[hybrid DFT (HSE06)] 4H-carborundum, N–C complex (N_C–C_Si), 4H polytype, charge 0, spin 1/2, on the hexagonal site of C and the quasi-cubic site of Si, about Cs symmetry, nucleus: Si with 4 C at 1.87 to 1.90 Å, 2.66 Å from the atom with the most spin, mean of 2 alike (remark: the isotropic part lacks core polarization): ²⁹Si principal hyperfine coupling constant (smallest in magnitude) = -64.5 MHz, ²⁹Si hyperfine parameter A_2 (principal values ordered by magnitude) = -65.9 MHz, silicon-29 hyperfine interaction along the principal axis of strongest coupling = -76.5 MHz
[hybrid DFT (HSE06)] aluminium antimonide (AlSb), substitutional Ba on the Al site (Ba_Al) (remark: not checked against measurements): maximum stable charge state = 1 e, lower end of the stable charge-state range = -1 e
[DFT (r2SCAN)] amorphous In-Ga-Zn oxide (In:Ga:Zn = 1:4:1), Zn atom (neighbours O at 1.94, 1.98, 2.01 and 2.10 Å; nearest metal Ga at 2.90 Å; 2.41 Å from the defect) at interstitial H (charge +1; as a hydroxyl; nearest metals Zn at 2.4 Å, In at 2.7 Å, In at 2.8 Å, Zn at 2.9 Å and Ga at 3.2 Å) (remark: not checked against measurements; a learned potential made the glass; without the cell's charged background, about 0.2 eV higher per unit of positive charge; with the core hole its sign may differ): initial-state chemical shift of the Zn 1s binding energy from its mean in the defect-free film = 0.49 eV, Zn 1s binding energy shift in the initial-state approximation, relative to the same atom without the defect = 0.36 eV
[harmonic transition-state theory on rev-vdW-DF2] the reaction CH3NC(CH3)O* → CH3C(O)NCH2* + H* on Cu(111) (remark: this method missed its lab check on barriers): log10 of the forward rate constant in s⁻¹ at 200 °C = -0.7, log10 of the forward rate constant in s⁻¹ at 300 °C = 1.6, log10 of the forward rate constant in s⁻¹ at 400 °C = 3.2, log₁₀(k_−1/s⁻¹), reverse step, per site with θ = 1 for each reacting adsorbate, T = 300 °C = 7.8
[HSE06 on r2SCAN geometries] gallium zinc oxide (amorphous, 1 Ga per 2 Zn), O atom (bonded to 1 Ga and 2 Zn; 2.77 Å from the defect) at interstitial H (charge -1; as a hydroxyl; nearest metals Ga at 2.5 Å, Zn at 2.6 Å, Ga at 2.7 Å, Zn at 2.7 Å and Zn at 2.7 Å) (remark: such values missed their lab check; a learned potential made the glass; metals trap two of the electrons, and in HSE06 such forms are almost never as stable as charge +1): ¹⁷O QCC (C_Q) = 4.20 MHz
[RPBE//r2SCAN+rVV10] α-cristobalite SiO2(101) with a single-silanol density of 4.9 nm⁻², reaction O-AlMeCl* + H → O-AlMe* + HCl (ligand's removal by a hydrogen atom; following O-H* + AlMe2Cl → O-AlMeCl* + CH4; the grafted Al is bonded to one O and one OH of the surface), 1.63 nm² cell (remark: not checked against measurements): intrinsic activation energy (adsorbed state to transition state) = 0.80 eV, transition-state energy relative to the separated reactants = 0.88 eV, E_a,rev (from adsorbed products) = 0.34 eV, overall E_a (max. rise from any state to a later state, incl. desorption) = 0.88 eV
[RPBE on rescaled r2SCAN geometries] ruthenia (RuO2) (P4_2/mnm, no. 136), diffusion of interstitial Ar (remark: not checked against measurements; run without spin, though r2SCAN would give the crystal moments; the small cell strains the interstitial, raising its energy; reaching this path from the most stable site may cost more): activation barrier for 3D migration neglecting zero-point vibrational energy = 1.61 eV, migration energy E_m for three-dimensional diffusion including r2SCAN ZPE = 1.60 eV
[r2SCAN ΔSCF on r2SCAN+rVV10 geometries] pristine Pt(111), C atom (in CH3; bonded to 3 H, and to Pt of the surface) of the adsorbed product of the step InMe3 → InMe2* + Me*, coverage 0.94 per nm² (remark: its lab check passed, but had no case like this; the program warned about the relaxation's electronic state; the product may have lower forms): C 1s core-level binding energy (CLBE, Fermi-level reference, aligned to one measured peak) = 283.01 eV
[binary-encounter-Bethe (BEB) theory on G0W0 levels//ωB97X-D3(BJ)] gaseous ZnMe(NSi2H6), name: (disilylamido)(methyl)zinc (remark: not checked against measurements): total ionization cross section at an incident electron energy of 70 eV = 16.3 Å², total ionization cross section at an incident electron energy of 100 eV = 15.9 Å², total ionization cross section at an incident electron energy of 200 eV = 12.8 Å², total ionization cross section at an incident electron energy of 500 eV = 7.79 Å², total ionization cross section at an incident electron energy of 1000 eV = 4.84 Å²
[PBEsol ΔSCF on r2SCAN+rVV10 geometries] non-crystalline Ta2O5 carrying 4.7 OH per nm² of surface, surface O atom (bonded to 2 Ta, and to Si of the adsorbate; 1.8 Å below the adsorbate-free surface's top heavy atom) beside reacted SiMe3Cl (split into C3H9Si (on O) and Cl (with no bond to the surface)), coverage 0.79 per nm² (remark: its lab check passed, but had no case like this; one small patch, and a learned potential made the glass; the surface is metastable, as it has a lower form; other products may be lower): O 1s core-level binding energy (CLBE, from the surface's pre-adsorption vacuum level, aligned to one measured peak) = 535.75 eV, oxygen 1s core-electron binding energy shift (ΔCEBE) from the same level in the substrate = 0.41 eV
[DFT (PBEsol)] α-Al2O3(0001) surface without adsorbates, band of the Al-O stretch of O bonded to three Al and Hf (mixed with the antisymmetric Al-O stretch of O bonded to three Al and Hf; Hf-O stretch of O bonded to three Al and Hf; one mode per cell) at the reacting site after the step HfCl4 → HfCl3* + Cl*, 1.4 nm² cell (remark: other bonds also changed, which the equation doesn't show; the product may have lower forms): bond length averaged over the stretching bonds = 1.855 Å
[ωB97M-V/SMD//B3LYP-D4] Si-O scission by HF(aq) in SiF3-OGa(OH)2(H2O) (Ga silicate cluster), 3 further explicit waters, etchant at 1 mol/L, associative path (remark: this method missed its lab check; includes the metal's uptake of water; the metal may hold too few waters; forms with a further bridge, which can be much lower, were left out): electronic energy of the pre-reaction complex with respect to the separated reactants = -72.5 kJ/mol, relative electronic energy of TS1 (Si–F bond forming, separated reactants = 0) = -66.4 kJ/mol, first-intermediate (adduct) electronic energy relative to the free reactants = -104.5 kJ/mol, electronic energy of TS2 (H transfer) relative to the separated reactants = -71.8 kJ/mol, electronic energy ΔE of intermediate 2 (adduct) referenced to the free reactants = -88.7 kJ/mol, electronic energy of TS3 (Si–O bond formation) relative to separated reactants = -71.9 kJ/mol